DFT results

Task: estimate the r²SCAN result for the F–Sn complex (F$_{i}$–Sn$_{Ga}$) in wurtzite GaN (defect charge 0, Cs point symmetry).
Answer: average F–Ga bond length over 2 bonds to the defect F 2.006 Å and net integrated spin magnetization 0 Bohr magnetons